[r²SCAN+rVV10] NaBaAs [P63mc]: mass that the first step takes up as O2 = 2.3 %